Calculated properties

Compound & Case & Method & Remark & Result \\
\hline
Si vacancy near the interface of SiO2 on 4H-SiC(11-20) & 0.7 Å into the 4H-SiC from interface 2, at a site bonded to 3 C + 1 O & HSE & one site in one model; the defect moves or rebonds away from this site & total spin magnetisation in charge state -2 0.00 Bohr magnetons; closest C–C distance across the vacancy at charge -2 1.63 Å \\
O-deficient site (V_O) with added Cl close to the a-SiO2/a-InGaZnO4 interface & 0.7 Å into the a-InGaZnO4 from interface 2 & HSE & one site in one model & total spin magnetisation in charge state +1 0.00 Bohr magnetons; shortest interatomic distance from the Cl atom to a bonded neighbour, Si, charge state +1 2.111 Å; IAO-based partial atomic charge on Cl at total charge +1 -0.20 e \\